Relaxed structures from a DFT study of the ligand transfer F* + BCl3 → Cl* + BFCl2, which hands Cl to a top Hf atom (originally bonded to 5 F and 3 O; already with 1 Cl in place of as many F) on fluorinated monoclinic HfO2(-111), with 18.3 F per nm²

They can include metastable forms and reference structures, such as a clean host or a free molecule. Learned potentials proposed many of the starting structures, and made any amorphous part.

A slab (BCl4F47Hf36O48), relaxed in r2SCAN+rVV10 with the first 48 atoms held:
136
Lattice="11.8704 0 0 -4.9449 11.0328 0 0 0 27.5" pbc="T T F"
F 9.338 1.95 6.002
F 3.736 5.632 6
F -1.868 9.308 6
F 6.496 1.331 6.55
F 0.893 5.012 6.549
F 7.156 8.689 6.55
F 2.478 2.904 6.79
F 8.741 6.584 6.793
F 3.136 10.257 6.793
F -0.059 2.375 6.91
F 6.208 6.051 6.912
F 0.603 9.726 6.913
F 7.902 3.656 7.112
F 2.297 7.333 7.113
F -3.308 11.009 7.113
F 10.588 0.273 7.436
F 4.982 3.952 7.436
F -0.624 7.63 7.437
O 4.238 0.622 7.831
Hf 9.644 2.478 7.787
O -1.368 4.301 7.831
Hf 4.039 6.155 7.787
O 4.898 7.978 7.832
Hf -1.566 9.832 7.786
Hf 6.326 0.195 8.047
Hf 0.721 3.875 8.045
Hf 6.986 7.552 8.046
Hf 3.796 2.488 8.232
Hf -1.809 6.166 8.234
Hf 4.457 9.844 8.233
F 8.348 0.873 8.5
F 2.743 4.551 8.499
F -2.862 8.229 8.502
Hf 0.484 0.349 8.714
Hf 6.749 4.027 8.713
Hf 1.143 7.705 8.713
F 1.806 2.053 8.871
O 5.873 2.157 8.941
F 8.072 5.729 8.873
O 0.267 5.835 8.941
F 2.467 9.407 8.875
O 6.533 9.512 8.942
O -0.677 2.062 9.205
O 5.588 5.74 9.205
O -0.017 9.419 9.206
O 8.494 3.226 9.455
O 2.889 6.904 9.455
O -2.716 10.583 9.456
O 3.815 2.913 10.169
O -1.796 6.589 10.168
O 4.47 10.27 10.183
O 6.607 0.211 10.502
O 1.001 3.871 10.47
O 7.262 7.57 10.488
O 0.214 0.247 10.82
O 6.475 3.925 10.818
O 0.87 7.607 10.814
Hf 5.51 1.973 11.092
Hf -0.093 5.643 11.077
Hf 6.144 9.341 11.12
O -1.388 4.094 11.244
O 4.205 0.421 11.272
Hf -0.301 2.308 11.29
Hf 5.976 5.999 11.308
O 4.864 7.778 11.259
Hf 0.37 9.668 11.3
O 9.622 1.69 11.517
Hf 8.532 3.482 11.515
Hf 2.924 7.147 11.513
O -1.589 9.034 11.535
Hf -2.676 10.82 11.503
O 4.036 5.359 11.553
Hf 8.365 0.128 11.747
Hf 2.74 3.807 11.707
Hf -2.87 7.467 11.704
O 1.762 1.846 11.986
O 8.008 5.535 11.989
O 2.422 9.204 11.982
O 1.64 5.571 12.318
O 7.249 1.913 12.367
O -3.977 9.257 12.371
O 4.413 2.849 12.633
O -1.164 6.521 12.619
O 5.115 10.235 12.69
O -0.293 2.497 13.346
O 0.388 9.911 13.344
O 6.041 6.338 13.363
O 2.594 0.001 13.619
O 8.969 3.797 13.566
O 3.302 7.394 13.594
O -3.204 7.277 13.85
O 2.352 3.614 13.851
F 6.388 3.781 13.885
F 0.835 7.393 13.914
O 3.002 10.965 13.877
Hf 1.465 1.755 14.065
Hf 7.753 5.428 14.12
Hf 2.133 9.101 14.071
F 0.145 0.011 14.22
F 5.46 1.204 14.283
F -0.095 4.863 14.316
F 6.168 8.701 14.516
Hf 4.409 3.292 14.562
Hf -1.134 6.936 14.55
Hf -3.582 9.242 14.646
Hf 7.46 1.926 14.728
Hf 5.019 10.689 14.699
Hf 1.934 5.578 14.753
O 9.524 1.572 14.879
O 4.023 5.177 14.893
O -1.534 8.808 14.917
Hf 4.857 7.014 15.04
Hf -1.431 3.328 15.054
Hf -0.744 10.663 15.069
F 3.232 1.802 15.355
F -2.325 5.508 15.393
F 3.85 9.129 15.358
F 0.376 2.264 15.669
F 6.591 5.845 15.703
F 0.991 9.484 15.69
F 8.146 3.55 15.767
F 2.711 7.052 15.902
F -2.813 10.655 15.94
F 5.754 2.838 15.97
F 0.198 6.521 15.994
F 7.365 0.788 16.235
F 8.028 8.19 16.206
F 1.82 4.442 16.256
F 4.566 0.196 16.827
F 5.106 7.45 16.869
Cl 5.967 10.603 16.864
Cl -1.295 3.67 17.369
Cl 4.709 4.585 18.288
B 4.451 6.145 19.059
Cl 2.864 6.847 19.16
F 5.466 6.726 19.638

A slab (BCl4F47Hf36O48), relaxed in r2SCAN+rVV10 with the first 48 atoms held:
136
Lattice="11.8704 0 0 -4.9449 11.0328 0 0 0 27.5" pbc="T T F"
F 9.338 1.95 6.002
F 3.736 5.632 6
F -1.868 9.308 6
F 6.496 1.331 6.55
F 0.893 5.012 6.549
F 7.156 8.689 6.55
F 2.478 2.904 6.79
F 8.741 6.584 6.793
F 3.136 10.257 6.793
F -0.059 2.375 6.91
F 6.208 6.051 6.912
F 0.603 9.726 6.913
F 7.902 3.656 7.112
F 2.297 7.333 7.113
F -3.308 11.009 7.113
F 10.588 0.273 7.436
F 4.982 3.952 7.436
F -0.624 7.63 7.437
O 4.238 0.622 7.831
Hf 9.644 2.478 7.787
O -1.368 4.301 7.831
Hf 4.039 6.155 7.787
O 4.898 7.978 7.832
Hf -1.566 9.832 7.786
Hf 6.326 0.195 8.047
Hf 0.721 3.875 8.045
Hf 6.986 7.552 8.046
Hf 3.796 2.488 8.232
Hf -1.809 6.166 8.234
Hf 4.457 9.844 8.233
F 8.348 0.873 8.5
F 2.743 4.551 8.499
F -2.862 8.229 8.502
Hf 0.484 0.349 8.714
Hf 6.749 4.027 8.713
Hf 1.143 7.705 8.713
F 1.806 2.053 8.871
O 5.873 2.157 8.941
F 8.072 5.729 8.873
O 0.267 5.835 8.941
F 2.467 9.407 8.875
O 6.533 9.512 8.942
O -0.677 2.062 9.205
O 5.588 5.74 9.205
O -0.017 9.419 9.206
O 8.494 3.226 9.455
O 2.889 6.904 9.455
O -2.716 10.583 9.456
O 3.816 2.913 10.168
O -1.796 6.589 10.168
O 4.47 10.27 10.183
O 6.607 0.21 10.502
O 1.001 3.87 10.469
O 7.261 7.57 10.488
O 0.214 0.246 10.82
O 6.475 3.926 10.818
O 0.87 7.608 10.813
Hf 5.511 1.973 11.091
Hf -0.093 5.643 11.076
Hf 6.143 9.342 11.121
O -1.388 4.094 11.244
O 4.205 0.421 11.27
Hf -0.301 2.308 11.289
Hf 5.976 5.999 11.308
O 4.863 7.778 11.263
Hf 0.369 9.668 11.299
O 9.622 1.69 11.516
Hf 8.532 3.483 11.516
Hf 2.924 7.146 11.513
O -1.59 9.034 11.534
Hf -2.676 10.82 11.503
O 4.037 5.359 11.554
Hf 8.365 0.129 11.747
Hf 2.739 3.807 11.705
Hf -2.87 7.466 11.705
O 1.762 1.846 11.985
O 8.007 5.535 11.99
O 2.422 9.203 11.983
O 1.64 5.571 12.316
O 7.249 1.913 12.366
O -3.977 9.257 12.371
O 4.413 2.848 12.63
O -1.162 6.522 12.619
O 5.114 10.236 12.69
O -0.293 2.497 13.346
O 0.386 9.911 13.343
O 6.041 6.338 13.364
O 2.594 0.001 13.619
O 8.972 3.799 13.566
O 3.297 7.391 13.601
O 2.353 3.614 13.849
F 6.39 3.78 13.882
O -3.203 7.276 13.85
F 0.837 7.393 13.916
O 3.002 10.966 13.876
Hf 1.464 1.755 14.065
Hf 7.754 5.426 14.122
Hf 2.132 9.104 14.068
F 0.146 0.01 14.218
F 5.46 1.203 14.282
F -0.093 4.862 14.314
F 6.167 8.701 14.511
Hf 4.411 3.288 14.558
Hf -1.131 6.935 14.551
Hf -3.583 9.241 14.646
Hf 7.459 1.925 14.733
Hf 5.019 10.688 14.701
Hf 1.937 5.577 14.759
O 9.523 1.572 14.881
O 4.025 5.172 14.892
O -1.533 8.806 14.918
Hf 4.858 7.01 15.037
Hf -1.43 3.328 15.054
Hf -0.745 10.661 15.069
F 3.231 1.803 15.355
F -2.322 5.508 15.393
F 3.846 9.129 15.358
F 0.375 2.26 15.669
F 6.586 5.835 15.705
F 0.993 9.482 15.689
F 8.149 3.55 15.767
F 2.728 7.033 15.924
F -2.811 10.653 15.94
F 5.755 2.837 15.968
F 0.207 6.516 15.991
F 7.366 0.784 16.237
F 8.025 8.188 16.204
F 1.82 4.43 16.253
F 4.57 0.199 16.824
F 5.134 7.477 16.855
Cl 5.971 10.603 16.863
Cl -1.288 3.681 17.369
Cl 4.542 4.663 18.309
B 4.955 6.199 19.062
F 6.217 6.48 19.251
Cl 3.713 7.249 19.674
